First-principles data

Q: What does DFT-r2SCAN give for FePtAu2 [P4mm]?
A: The bulk modulus is 174 GPa.

Q: What does DFT-r2SCAN give for AlAgSc [P-62m, hexagonal]?
A: The interband ε2 (3 eV) is 12 and the interband ε2 (5 eV) is 6.5.

Q: What does DFT-r2SCAN give for SnGa3Nb12 [Pmmm, orthorhombic]?
A: The mean Bader basin volume (Nb) is 17.2 Å³, the mean Bader basin volume (Ga) is 17.7 Å³ and the mean Bader basin volume (Sn) is 22.1 Å³.

Task: estimate the DFT-r2SCAN result for OsGdSr2O6 [P21/c, monoclinic].
Answer: electron density of states mass 1.8 m_e, effective density of conduction states at 300 K 6.1e+19 per cm³, distance to the next conduction band of its spin 0.41 eV, hole mass 2.8 m_e, hole density of states mass 3.7 m_e and effective density of valence states at 300 K 1.8e+20 per cm³